Simulation summary

ordered AlSb0.5As0.5 (space group No. 115), I_Sb defect, alloy with ordered site occupancies; DD-RSH-CAM (remark: spin-orbit coupling matters here, and is left out); (+2/0) CTL above the VBM 1.16 eV; (+2/0) CTL below the CBM 0.26 eV
bilayer In2S3 in the α-In2Se3 structure, fourfold sides pointing away from the interface, on the sliding path from AbBcA BaCcB to AbBcA CbAaC stacking, under -4% biaxial strain, stacking listed bottom to top, anions in uppercase; rev-vdW-DF2 (remark: not checked against measurements; a layer's own planes slip at some shifts, so it may keep its form only by symmetry); cell parameter a (kept at the isolated-layer value, including the applied strain) 3.735 angstrom; change in electrostatic potential difference across the slab (vacuum above minus vacuum below) -25.1 mV; magnitude of ΔP_2D/2 on switching (out-of-plane dipole per unit area) 0.111 pC/m; max. interlayer shear stress 330 MPa
isolated Ni adatom at the A-type step (square microfacet) of Pt(111); transition-state theory on r2SCAN+rVV10 with PBEsol's prefactor (remark: this method missed its lab check on barriers; the slab's magnetism may be an artefact); hopping rate per path for step descent at 25 °C 9100 s⁻¹; hopping rate per path for step descent at 100 °C 470000 s⁻¹; hopping rate per path for step descent at 250 °C 4.3e+07 s⁻¹; hopping rate per path for step descent at 400 °C 5.2e+08 s⁻¹
aqueous cleavage of the Zn-O bond of Zn(OH)(H2O)2-OZn(OH)(H2O)2 (a cluster model of an oxide of In, Ga, Zn or Sn, such as IGZO or ITO) by acid hydrolysis with H3O⁺, with 3 extra water molecules treated explicitly, 1 mol L⁻¹ etchant, via hydrolysis; PBE0-D3(BJ)/SMD//B3LYP-D4 (remark: this method missed its lab check; the change with temperature is unreliable; the metal has fewer neighbors than in many solids, so may react far more easily than its film; the metal may hold too few waters; ωB97M-V's barriers on metals are below measured ones; forms with a further bridge, which can be much lower, were left out); log10(k_Eyring/s⁻¹) per bond at 80 °C with 1 mol/L etchant 7.4; log10(k_Eyring/s⁻¹) per bond at 160 °C with 1 mol/L etchant 8.4
low-density amorphous InGaZnO4 (5.24 g/cm³), Zn atom (neighbours O at 1.93 and 1.96 Å; H at 1.62 Å; nearest metal Ga at 2.65 Å; 1.59 Å from the defect) at an O vacancy with one H 2.4 Å away (charge -1; as H on metal; the missing O was bonded to 1 Ga and 2 Zn; the metals nearest to the vacant site are Zn at 1.5 Å, Ga at 1.6 Å, Zn at 1.6 Å, Zn at 3.5 Å and Ga at 3.6 Å); r2SCAN (remark: such values missed their lab check; a learned potential made the glass; metals trap two of the electrons, and in HSE06 such forms are almost never as stable as charge +1); ⁶⁷Zn quadrupolar coupling constant C_Q 16.9 MHz; quadrupolar asymmetry parameter η_Q 0.70
bare monoclinic HfO2(-111), F atom (bonded to Si; F-Si 1.58 Å) of intact adsorbed SiF4, coverage 0.76 per nm²; r2SCAN+rVV10 (remark: at best metastable, as a reacted form is lower); height above the topmost non-hydrogen atom of the adsorbate-free surface 2.8 angstrom
interstitial O atom in the vicinity of the a-HfO2/a-InGa3Zn2O8 interface, depth of 0.7 Å in amorphous HfO2 from interface 1, 1 O neighbor(s) in charge state +2, 2 Hf and 2 Zn neighbor(s) in charge state -2; TASK (remark: one site in one model; shallow levels aren't counted; includes a wider rearrangement of the stack; its depth differs with its charge); thermodynamically stable charge state with E_F at the valence band maximum of amorphous InGa3Zn2O8 2 e; most stable charge state when E_F lies at the CBM of a-InGa3Zn2O8 -2 e
NH3-assisted hydrolysis of the Si–C bond in Si(OH)2F-CH3 (a low-k organosilicate cluster model) in aqueous solution, explicit solvation by 3 further H2O, 1 mol dm⁻³ etchant, by an associative mechanism; LC-ωPBE-D3(BJ)/SMD//B3LYP-D4 (remark: this method missed its lab check); complexation free energy at 25 °C (reactant complex minus separated reactants) 13.0 kJ mol⁻¹; first transition-state free energy with respect to infinitely separated reactants (silicon–oxygen bond formation and hydrogen transfer, 25 °C) 48.7 kJ mol⁻¹; ΔG of the adduct intermediate with respect to the separate reactants at 25 °C 33.1 kJ mol⁻¹; Gibbs free energy of TS2 (Si–C bond cleavage with H transfer) relative to the separated reactants at 25 °C 157.3 kJ mol⁻¹; free energy of the product complex with respect to the isolated reactants at 25 °C -74.6 kJ mol⁻¹
zinc-blende GaAs (space group No. 216), V_As–C_As complex, total magnetic moment 0 μB for q = +2 and 1 μB for q = +1; HISS (remark: one charge is never the lowest (negative U); from an extrapolated curve; such barriers missed their lab check, and real ones can be far lower); classical activation energy for hole capture at charge +1, from the CC diagram 0.00 eV
gallium at the coincidence-lattice interface between the (110) face of Mo and the (0001) face of Ru, 1 solute per 1.05 nm², 15:16 surface unit cell match, twist angle 24.7°, Ru strain 3% and 0.9%; PBEsol (remark: the same calculation in r2SCAN missed its lab check; an idealized interface, with no sites tried inside the Ru); Rice-Wang strengthening energy per solute atom (positive = strengthening, negative = embrittling), solute remaining on the Mo surface -0.77 eV
zinc-blende SiC (3C, F-43m) with 6.25% Se substitution on the C sublattice (3.0×10²¹ dopants/cm³), neutral dopants arranged periodically, fixed undoped r2SCAN cell, without spin-orbit interaction; TASK on r2SCAN geometries (remark: not checked against measurements); computed energy gap of the pure host crystal 1.990 eV
excess Zn atom in non-crystalline WSi2, relaxed from the largest voids, site-averaged; PBEsol on r2SCAN geometries (remark: not checked against measurements; a learned potential made the glass; the glass settled further at some sites); solution energy referenced to bulk Zn 0.14 eV
an O vacancy holding one H in amorphous In-Hf-Zn oxide (In:Hf:Zn = 3:1:2); r2SCAN (remark: a learned potential made the glass; not checked against measurements; leaves out levels buried in the valence band; some of its traps are shallow in r2SCAN, and may ionise in a larger cell); standard deviation across sites of the occupied Kohn–Sham defect state energy, in the -1 charge state 0.35 eV
aqueous reaction of the OH⁻ ion with Zr(OSiH3)2(OH)–OSiH3 (a molecular model of zirconium silicate) to cleave the Zr–O linkage, with 3 extra water molecules treated explicitly, 1 mol L⁻¹ etchant, via hydrolysis; ωB97M-V/SMD//B3LYP-D4 (remark: this method missed its lab check; the vibrations don't confirm a saddle; the metal has fewer neighbors than in many solids, so may react far more easily than its film; the metal may hold too few waters; ωB97M-V's barriers on metals are below measured ones; forms with a further bridge, which can be much lower, were left out); Gibbs energy of activation at 25 °C taken as the largest increase from the reactants or any preceding minimum 53.6 kJ mol⁻¹; log10(k_Eyring/s⁻¹) per bond at 25 °C with 1 mol/L etchant 3.4
substrate-free 1L 2H-MoS2 containing an intralayer S interstitial; HSE06 (remark: the same atoms are lower as another defect; a charge is only barely stable; such values missed their lab check); (0/−1) CTL above the VBM 2.12 eV; (0/−1) CTL below the CBM 0.10 eV; absolute (0/-1) transition level (vacuum level = 0) -4.26 eV
Si vacancy with added 3 H near the interface of nitrided SiO2 on 4H-SiC(11-20), 2.2 Å into the 4H-SiC from interface 1; HSE06 (remark: one site in one model; this method missed its lab check); thermodynamic charge-state transition energy (+1/0) measured from the valence band top of 4H-SiC 0.54 eV; thermodynamic charge-state transition energy (0/-1) measured from the valence band top of 4H-SiC 1.60 eV
V single atom on pristine 1T-phase SnS2 monolayer, free-standing; rev-vdW-DF2 on r2SCAN+rVV10 geometries (remark: the same calculation in r2SCAN+rVV10 missed its lab check; may not be converged; a lower state that displaces an atom of the sheet isn't counted); E_ads at the most favorable site, referenced to the isolated atom, positive for binding 5.04 eV
ZnO (wurtzite), Na content 8.33% and B content 8.33% of cation sites, no applied stress, one SQS realization with cell contents Zn40Na4B4O48; LDA (remark: not checked against measurements); static dielectric constant perpendicular to c at fixed strain 9.39; ε_33^S (static) 10.72
W (space group No. 223), vacancy-assisted Ag migration, substitutional on the W site, paired with V_W; r2SCAN (remark: not checked against measurements); activation energy for migration in three dimensions 3.20 eV; energy of the highest solute–vacancy exchange transition state above the lowest-energy solute–vacancy pair 1.89 eV; solute–vacancy binding enthalpy at 0 K (positive when the pair is bound) 0.44 eV
C1 W1 (space group No. 187), vacancy-assisted Sc migration, substitutional on the W site, paired with V_W; r2SCAN; QTAIM charge of Sc in the ground-state configuration 1.64 e; m_Sc, lowest-energy state 0 μ_B; defect-induced volume change upon relaxation, lowest-energy state 1.1 Å³; nearest scandium-carbon separation in the lowest-energy state 2.22 angstrom; nearest scandium-tungsten separation in the lowest-energy state 2.82 angstrom
O vacancy near the interface in HfO2/SiO2/Si(001), a-SiO2, 2.3 Å from interface 3, the 2nd SiO2/HfO2 interface, site with 2 Si neighbours; HISS (remark: one site in one model; includes a wider rearrangement of the stack; not converged with the cell's size; the same calculation in HSE06 missed its lab check); effective correlation energy U (negative for negative-U behavior), charge state +1 -2.06 eV
HF attack on Si(OH)3-CH2SiH3 (a cluster representing SiC or SiCO) in water leading to Si–C cleavage, 6 more waters included explicitly, 1 mol dm⁻³ etchant, proceeds dissociatively; ωB97M-V/SMD//B3LYP-D4 (remark: this method missed its lab check; no saddle was found, so a constrained structure stands in for it); free-energy change from the separated reactants to the third transition state at 25 °C (formation of the Si-F bond and transfer of 2 H) 146.8 kJ mol⁻¹
ZnO in the flat-layer P6_3/mmc-type hexagonal structure (planarity imposed), cation sites 2.08% occupied by Ge and 2.08% vacant for charge neutrality, no applied stress, one SQS realization with cell contents Zn46GeO48; HSE06 on r2SCAN+rVV10 geometries (remark: not checked against measurements); ΔE relative to wurtzite 115.6 meV per formula unit
W–O bond cleavage in WO2(OH)-OWO2OH (a cluster model of WO3) by HF in aqueous solution, 1 M etchant, 2 more waters treated explicitly, bond from the metal to the incoming group forms first; LC-ωPBE-D3(BJ)/SMD//B3LYP-D4 (remark: this method missed its lab check; no saddle was found, so a constrained structure stands in for it; includes the metal's uptake of water; the metal may hold too few waters; forms with a further bridge, which can be much lower, were left out); ΔG(separated reactants → W-O cleavage TS3) at 25 °C 4.4 kJ mol⁻¹
a free-standing (-111) film of 6 cation layers cut from monoclinic (P21/c) ZrO2, with 2 H2O taken up on each face, doped with 2 La for Zr and 1 O vacancy per 44 Å² cell, dopants in the outermost cation layer; PBEsol on r2SCAN+rVV10 geometries (remark: the same calculation in r2SCAN+rVV10 missed its lab check; includes a lasting rearrangement of the host); segregation energy, E(La at site) − E(La at slab centre) -1.042 eV per La
reaction SiH3CH3* → CH3* + SiH3* on Ru/Si-terminated CsCl-type RuSi(110) precovered with 7.2 Cl per nm², simulation cell of 0.97 nm² in the surface plane; harmonic transition-state theory on optB88-vdW//rev-vdW-DF2 (remark: the same calculation in rev-vdW-DF2 missed its lab check on clean surfaces' barriers; the layer rearranges into a higher form than its reference, and a lower one may exist; the barrier may be too high, as the path starts above the reactants' lowest state; the surface itself rearranges); log10 of the forward rate constant in s⁻¹ at 200 °C -3.4; log10 of the forward rate constant in s⁻¹ at 300 °C -0.7; log10 of the forward rate constant in s⁻¹ at 400 °C 1.3
the reaction HCHO* → CH2* + O* on Mo(110) precovered with 3.6 PF3 per nm², 1.12 nm² cell; harmonic transition-state theory on RPBE//rev-vdW-DF2; log10 of the forward rate constant in s⁻¹ at 200 °C 9.5; log10 of the forward rate constant in s⁻¹ at 300 °C 10.2; log10 of the forward rate constant in s⁻¹ at 400 °C 10.7; log10 of the reverse rate coefficient in s⁻¹ per surface site at 300 °C, for unit coverages of the reacting species -6.2
sinoite (Si2N2O), Ni_Si defect, total magnetic moment 5 μB for q = +1 and 4 μB for q = 0; r2SCAN (remark: the spin is unsure; one charge would lose its carrier to a band; this method missed its lab check); (+1/0) CTL above the VBM -0.07 eV; (+1/0) CTL below the CBM 5.70 eV
a-In-Zn-O (cation ratio In:Zn = 1:3), O atom (bonded to 1 In and 3 Zn; 3.49 Å from the defect) at an O vacancy (charge 0; the missing O was bonded to 1 In and 3 Zn; nearest metals Zn at 1.8 Å, Zn at 1.9 Å, In at 2.2 Å, Zn at 2.8 Å and Zn at 3.4 Å); r2SCAN (remark: not checked against measurements; a learned potential made the glass; with the core hole its sign may differ); O 1s BE shift (initial state only) vs. mean O BE of the defect-free film 0.24 eV; O 1s binding energy shift in the initial-state approximation, relative to the same atom without the defect 0.02 eV
gaseous CrO2H(NMe2), name: (dimethylamido)hydridodioxochromium; ωB97M-V//ωB97X-D3(BJ) (remark: not checked against measurements; unsure, as CCSD(T) disagrees; the double hybrid and the other functionals disagree); EA_vert 1.64 eV; adiabatic electron affinity (EA_a) 2.24 eV
H-covered Ge(111) with one adatom bound to each topmost Ge, etch step (*Ge)GeHF2 + HF(g) → *GeH + GeHF3(g) (HF breaking the last Ge-Ge back bond), periodic slab with a lateral area of 1.25 nm²; transition-state theory on rev-vdW-DF2//r2SCAN+rVV10 (remark: r2SCAN+rVV10 missed its lab check on barriers); log10(r/s⁻¹) for barrier crossing per vacant site from the gas at 1 Torr and 25 °C -19.1; log10(r/s⁻¹) for barrier crossing per vacant site from the gas at 1 Torr and 250 °C -9.6; log10(r/s⁻¹) for barrier crossing per vacant site from the gas at 1 Torr and 600 °C -4.3; log10 k (k in s⁻¹, reaction from the adsorbed state, 25 °C) -14.9; log10 k (k in s⁻¹, reaction from the adsorbed state, 250 °C) -3.3; log10 k (k in s⁻¹, reaction from the adsorbed state, 600 °C) 2.9
substrate-free (010) film of beta-Ga2O3 (C2/m) made up of 7 cationic layers, bare slab, Miller indices for a 12.2 × 3.0 × 5.8 Å cell; r2SCAN on r2SCAN+rVV10 geometries (remark: not checked against measurements); surface energy per unit area (mean of both faces) 1.5 J/m2; E − E_bulk (β, C2/m) 473.5 meV per cation; abs(E_vac(top face) − E_vac(bottom face)) 0.00 eV